Simulation summary

Formula  Symmetry  Case  Method  Remark  Result
a C vacancy near the interface of SiO2 on 4H-SiC(1-100)  -  3.7 Å into the 4H-SiC from interface 1, at a site bonded to 4 Si  HSE06 hybrid DFT  one site in one model  net spin moment of the cell at charge +2 0.00 μ_B; shortest Si-Si distance across the vacancy in charge state +2 3.24 Å
aqueous H2O2/HF oxidation of the edge Si(OH)2-Si bond on an H-terminated Si10 cage representing Si(100)  -  +3 explicit H2O, [preassociated etchant] = 1 M, stepwise oxidation  PBE0-D3(BJ)/SMD//B3LYP-D4  this method missed its lab check; in ωB97M-V/SMD it lies below a neighboring minimum, so is no barrier from that side  Gibbs free energy of the first transition state (Si-O bond formation and H transfer) relative to the separated reactants at 25 °C 64.8 kJ/mol
Ir atom dissolved interstitially in amorphous Al2SiO5  -  q = -1, midgap Fermi level, mean over the most stable site in each supercell  DD-PBE0 on r2SCAN geometries  not checked against measurements; a learned potential made the glass  solution energy relative to an isolated Ir atom -0.89 eV
amorphous In-Ga-Zn oxide (In:Ga:Zn = 2:1:3)  -  O atom (bonded to 1 In, 1 Ga and 1 Zn; 2.71 Å from the defect) at interstitial H (charge -1; as H on metal; nearest metals Ga at 1.6 Å, Zn at 1.9 Å, Zn at 3.1 Å, In at 3.2 Å and In at 3.3 Å)  HSE06 on r2SCAN geometries  such values missed their lab check; a learned potential made the glass; usually not the lowest form at this charge; includes a lasting rearrangement of the glass  ¹⁷O C_Q 3.25 MHz
4H-SiC  -  defect pair of magnesium replacing silicon and a fluorine interstitial (Mg(Si)–F(i)), at the h site of Si, total magnetic moment 1 μ_B for q = -2 and 0 μ_B for q = -3  HSE06 hybrid DFT  one charge is never the lowest (negative U); the pair isn't bound at some charges; from an extrapolated curve; such barriers missed their lab check, and real ones can be far lower  classical activation energy for hole capture at charge -3, from the CC diagram 1.65 eV
amorphous Si3N4 with 4.3 F and 4.3 NH per nm²  -  C atom (bonded to H, N and C; one of 2 alike) of intact adsorbed pyridine, coverage 0.86 per nm²  r2SCAN on r2SCAN+rVV10 geometries  one small patch, and a learned potential made the glass; the surface is metastable, as it has a lower form  ground-state partial charge on C from Bader analysis 0.48 e
interstitial O near the interface of SiO2 on Si3N4  -  1.4 Å into the amorphous Si3N4 from interface 2, bonded to 2 Si at charge +2, bonded to 2 Si at charge -2  HSE06 hybrid DFT  one site in one model; the glass itself may hold the carrier; includes a wider rearrangement of the stack; its depth differs with its charge; this method missed its lab check  +1/0 trap level above the valence band edge of amorphous Si3N4 0.76 eV; EC − Et (+1/0, a-Si3N4) 3.69 eV; +1/0 trap level above the valence band edge of amorphous SiO2 3.09 eV; EC − Et (+1/0, a-SiO2) 4.39 eV
amorphous 1:1:4 indium-gallium-zinc oxide  -  Zn atom (bonded to 4 O; 2.54 Å from the defect) at interstitial H (charge -1; as a hydroxyl; nearest metals Zn at 2.3 Å, Zn at 2.5 Å, Zn at 2.5 Å, Zn at 2.6 Å and Zn at 2.9 Å)  LAK on r2SCAN geometries  such values missed their lab check; a learned potential made the glass; metals trap two of the electrons, and in HSE06 such forms are almost never as stable as charge +1; includes a lasting rearrangement of the glass  ⁶⁷Zn NQCC (C_Q) -10.1 MHz
adsorbed SiH3 on the mixed Ru/Si-terminated (110) surface of CsCl-type RuSi with a precoverage of 7.2 Cl atoms per nm²  -  slab area 0.97 × 10⁻¹⁴ cm² per cell  rev-vdW-DF2  -  adsorbate net charge from Bader charge analysis 0.31 e; ΔΦ_ads -0.30 eV; wavenumber of the stiffest harmonic adsorbate mode 2167 1/cm
an intermediate of the gas-phase ligand exchange VCl4 + AlH(CH3)2 → VHCl3 + Al(CH3)2Cl  -  doublet, with both the old and the new bonds  PW6B95-D3(BJ)//ωB97X-D3(BJ)  not checked against measurements  H(298 K) − ΣH(free reactants, 298 K) -102.0 kJ/mol
(101) surface of α-cristobalite SiO2 with 4.9 Q³ silanols per nm²  -  reaction O-H* + GaCl3 → O-GaCl2* + HCl (first ligand exchange), simulation box cross-sectional area: 1.63 nm2  transition-state theory on r2SCAN+rVV10  this method missed its lab check on barriers  log10 of the rate constant (s⁻¹) for reaction from the adsorbed state at 100 °C 3.6; log10 of the rate constant (s⁻¹) for reaction from the adsorbed state at 200 °C 5.4; log10 of the rate constant (s⁻¹) for reaction from the adsorbed state at 300 °C 6.6; log10 of the rate constant (s⁻¹) for reaction from the adsorbed state at 400 °C 7.4
TiSi  Pnma  Be on Si's site, rich limits set by the pure elements or spontaneous vacancies, ignoring other compounds  RPBE on r2SCAN geometries  not checked against measurements  solution energy of Be under Ti-rich conditions, relative to bulk Be -0.79 eV; solution energy of Be under Si-rich conditions, relative to bulk Be 0.69 eV